| Crystal | Space group | Case | Method | Remark | Substitution energy [eV] |
|---|---|---|---|---|---|
| Ru5PdGa6 | C2/m | Cd substituting for Ga (next to 6 Ga, 1 Pd and 7 Ru), 1 in 12 | PET-OMat-S (machine-learned potential) | - | 1.62 |
| V-Pt-Ga compound V6PtGa | Pm-3, no. 200 | tin at the gallium position (Sn_Ga), 1 in 4 | DFT-r2SCAN | - | 0.87 |
| lithium niobium oxide (Li2NbO3) | C2/m, no. 12 | cadmium at the lithium position (Cd_Li) (site 3 of 3), 1 in 12 | DFT-r2SCAN | doubtful | 4.12 |
| weberite (Na2MgAlF7) | - | chlorine at the fluorine position (Cl_F) (next to 1 Al), 1 in 28 | SevenNet-0 (machine-learned potential) | - | 2.38 |
| Ti-V compound TiV3 | Fm-3m, no. 225 | hafnium at the titanium position (Hf_Ti), 1 in 8 | PET-OMat-S (machine-learned potential) | - | 0.46 |
| silver mercury tin sulfide (Ag2HgSnS4) | Pmn21, no. 31 | indium at the tin position (In_Sn), 1 in 4 | PET-OMat-S (machine-learned potential) | - | 0.01 |
| hexagonal Ti3Sn | - | iridium at the tin position (Ir_Sn), 1 in 6 | vdW-DF3-opt2 | doubtful: it includes the strain energy of another functional's geometry | 0.03 |
| CrVO4-type TlPO4 | - | indium at the thallium position (In_Tl), 1 in 6 | DFT-HSE06 | doubtful: it includes the strain energy of another functional's geometry | -2.82 |
| Ga3Al2N4P | Cm | Mg substituting for Al (site 1 of 2), 1 in 6 | DFT (LDA) | doubtful: it includes the strain energy of another functional's geometry | 1.19 |
| Ti-Au-In compound TiAuIn2 | P4/mmm, no. 123 | lead at the indium position (Pb_In), 1 in 16 | SevenNet-l3i5 (machine-learned potential) | - | 0.51 |
| Ba-Sr-Ga compound Ba2SrGa | P4/mmm, no. 123 | rubidium at the barium position (Rb_Ba), 1 in 16 | vdW-DF | doubtful: it includes the strain energy of another functional's geometry | 0.65 |
| TaWS3Se | P1, no. 1 | chlorine at the selenium position (Cl_Se) (next to 2 Ta and 1 W), 1 in 4 | SOGGA | doubtful: it includes the strain energy of another functional's geometry | -0.89 |
| HfGa2-type TiAl2 | - | silver at the aluminum position (Ag_Al) (next to 8 Al and 4 Ti), 1 in 16 | optPBE-vdW | doubtful: it includes the strain energy of another functional's geometry | 0.58 |
| chalcopyrite CdSiP2 | - | ruthenium at the cadmium position (Ru_Cd), 1 in 8 | DFT-r2SCAN | - | 1.44 |
| Co-Ni-Cu-Al compound CoNi2CuAl4 | R-3m, no. 166 | palladium at the nickel position (Pd_Ni), 1 in 8 | DFT-r2SCAN | - | -0.21 |
| V2Cl3Br3 | P-62m, no. 189 | cadmium at the vanadium position (Cd_V), 1 in 6 | rev-vdW-DF2 | - | 1.38 |
| NiAs-type SnCu | - | arsenic at the copper position (As_Cu), 1 in 16 | PET-OMat-S (machine-learned potential) | - | 0.45 |
| La2IrRhP2O2 | P-4m2, no. 115 | manganese at the rhodium position (Mn_Rh), 1 in 4 | r2SCAN+rVV10 | doubtful: it includes the strain energy of another functional's geometry | -0.22 |
| cesium manganese telluride (Cs2Mn3Te4) | Ibam, no. 72 | bismuth at the tellurium position (Bi_Te), 1 in 16 | r2SCAN+rVV10 | not the ground state; doubtful: it includes the strain energy of another functional's geometry | 1.97 |
| lanthanum yttrium aluminum carbide (LaY2AlC) | P2/m, no. 10 | zirconium at the lanthanum position (Zr_La), 1 in 6 | r2SCAN+SOC | doubtful: it includes the strain energy of another functional's geometry | -0.61 |
| α-quartz GeO2 | - | palladium at the germanium position (Pd_Ge), 1 in 9 | DFT-HSE06 | - | 7.52 |
| tantalum chromium carbide (Ta4Cr2C3) | P3m1, no. 156 | niobium at the tantalum position (Nb_Ta) (site 4 of 4), 1 in 16 | WC | doubtful: it includes the strain energy of another functional's geometry | 0.19 |
| Ti-Mn-Ir compound Ti5MnIr6 | P2/m, no. 10 | tantalum at the titanium position (Ta_Ti) (next to 8 Ir and 4 Ti), 1 in 10 | DFT-PBEsol | not the ground state | 0.76 |
| ScAuAl | P-62c | Zn substituting for Au (next to 6 Al and 3 Sc), 1 in 12 | DFT (LDA) | doubtful: it includes the strain energy of another functional's geometry | 1.13 |